Crystal	Symmetry	System	Theory	Remark	Conduction band minimum below the vacuum level [eV]
γ-TeO2	-	(100) facet, 6.4 Å film	DFT (r2SCAN)	-	3.72
BaBe2N2	I4/mcm	(101) facet, 4.7 Å film	DFT (PBEsol)	-	1.18
Pb3S2Se	C2/c	(010) surface, 19.0 Å film	DFT (r2SCAN)	-	4.04
Ag2CdGeSe2Te2	Fmm2	(110) facet, 15.3 Å film	DFT (r2SCAN)	-	4.26
W2S3Se	Cm	sheet, 2 layers	DFT-LDA	doubtful	4.65
Mg2SeTe	R-3m	(11-20) facet, 10.0 Å film	DFT-LDA	-	4.60
Cd4ZnS4Te	I-4m2	(100) surface, 8.3 Å film	DFT-LDA	-	4.40
AlZrTaO6	P4_2nm	(100) facet, 7.0 Å film	r2SCAN+D3(BJ)-ATM	-	4.31